DFT results

CoVF5 (space group C2/c) / PBE+U / formation energy per atom -2.82 eV/atom